Computed values

According to GGA-PBEsol, tetragonal Mo2N has an a of 4.211 angstrom, a c-axis lattice parameter of 7.947 angstrom, a crystallographic density D_x of 9.707 g/cm3, an average nearest-neighbor distance ⟨d_NN⟩ of 2.071 angstrom, a minimum first-shell coordination distance d_min of N of 2.071 angstrom and a largest N–ligand distance in the first coordination shell of 2.107 angstrom. When Mo2N (I41/amd) is measured, a = 4.21, c = 8.06 Å (tetragonal) and the density is 9.3 g/cm³ (β, tetragonal).
According to GGA-PBE, the lead zirconium titanium oxide Pb2ZrTiO6 in P4/mmm, No. 123 (at 2.5 GPa) has an a of 5.721 angstrom, a c-axis lattice parameter of 4.086 angstrom, a crystallographic density D_x of 8.063 g/cm3, an average nearest-neighbor distance ⟨d_NN⟩ of 2.163 angstrom, a minimum first-shell coordination distance d_min of Ti of 1.957 angstrom and a largest Ti–ligand distance in the first coordination shell of 2.043 angstrom.
At the GGA-PBEsol level, MgNi3O4 in R-3m (at 6 GPa) shows an a of 5.802 angstrom, a c-axis lattice parameter of 7.079 angstrom, a crystallographic density D_x of 6.382 g/cm3, an average nearest-neighbor distance ⟨d_NN⟩ of 2.049 angstrom, a minimum first-shell coordination distance d_min of Ni of 2.049 angstrom and a largest Ni–ligand distance in the first coordination shell of 2.049 angstrom.
At the rev-vdW-DF2 level, Mo2SeTe3 in P-6m2, No. 187 (+0.5% biaxial strain in the (0001) plane) shows an a of 3.493 angstrom, a c-axis lattice parameter of 27.54 angstrom, a crystallographic density D_x of 7.462 g/cm3, an average nearest-neighbor distance ⟨d_NN⟩ of 2.675 angstrom, a minimum first-shell coordination distance d_min of Mo of 2.575 angstrom and a largest Mo–ligand distance in the first coordination shell of 2.732 angstrom.
At the GGA-PBEsol level, NaCd in Pmmn shows an a of 3.138 angstrom, a lattice parameter b of 5.157 angstrom, a c-axis lattice parameter of 5.954 angstrom, a crystallographic density D_x of 4.667 g/cm3, an average nearest-neighbor distance ⟨d_NN⟩ of 3.137 angstrom and a minimum first-shell coordination distance d_min of Na of 3.137 angstrom.
According to GGA-PBEsol, TiSiC2 in R3m, No. 160 (+0.8% uniaxial strain along [0001]) has an a of 3.163 angstrom, a c-axis lattice parameter of 16.11 angstrom, a crystallographic density D_x of 3.566 g/cm3, an average nearest-neighbor distance ⟨d_NN⟩ of 1.932 angstrom, a minimum first-shell coordination distance d_min of C of 1.909 angstrom and a largest C–ligand distance in the first coordination shell of 2.081 angstrom.
At the GGA-PBE level, MoSi3C4 in P3m1, No. 156 shows an a of 3.109 angstrom, a c-axis lattice parameter of 10.64 angstrom, a crystallographic density D_x of 4.254 g/cm3 and an average nearest-neighbor distance ⟨d_NN⟩ of 1.914 angstrom.
According to PBE+U, the strontium nickel chromium oxide Sr5NiCr4O14 in C2/m, No. 12 has an a of 9.811 angstrom, a lattice parameter b of 5.614 angstrom, a c-axis lattice parameter of 11.75 angstrom and a β (conventional cell) of 90.10 deg.